alpha-Ga2O3, point defect Ir_{Ga} | r2SCAN with HSE06 band edges (remark: spin-orbit coupling matters here, and is left out; less sure for a partly filled d or f shell; the host's gap may be too narrow) | transition level above valence band (+3/+2): 1.06 eV | transition level below conduction band (+3/+2): 3.58 eV | transition level above valence band (+2/+1): 1.62 eV | transition level below conduction band (+2/+1): 3.02 eV | transition level above valence band (+1/0): 2.52 eV | transition level below conduction band (+1/0): 2.11 eV; vs lab value: Ga2O3 (C2/m): defect level below the conduction band 2.25 eV (single crystal, for Ir, deep donor, Ir3+/Ir4+, Ga(II) site, optical threshold, photoinduced IR absorption)
cubic La2O3 (Ia-3), interstitial Cl | DD-RSH-CAM (remark: a lower state may be missing; r2SCAN misplaces the host's 4f levels; the host's gap may be too wide; the guest may have taken a host atom's site; this method missed its lab check) | transition level above valence band (+1/0): 1.93 eV | transition level below conduction band (+1/0): 4.28 eV | transition level above valence band (0/-1): 2.33 eV | transition level below conduction band (0/-1): 3.89 eV
antiferroelectric ZrPbO3, point defect Re_{Pb}, 4h site, CN = 8 (O), d_avg = 2.73 Å | r2SCAN with HSE06 band edges (remark: spin-orbit coupling matters here, and is left out; less sure for a partly filled d or f shell; the host's gap is unsure) | transition level above valence band (+4/+3): 1.67 eV | transition level below conduction band (+4/+3): 2.19 eV | transition level above valence band (+3/+2): 1.96 eV | transition level below conduction band (+3/+2): 1.90 eV | transition level above valence band (+2/0): 2.48 eV | transition level below conduction band (+2/0): 1.38 eV
zinc-blende SiGe (F-43m), interstitial H next to interstitial O, an ordered alloy, net spin 0 μB at charge +1 and 1 μB at charge 0, in a metastable form at charge 0 | r2SCAN meta-GGA (remark: one charge is never the lowest (negative U); one charge would lose its carrier to a band; depends on the cell's size; this method missed its lab check) | transition level above valence band (+1/0): 0.79 eV | transition level below conduction band (+1/0): -0.01 eV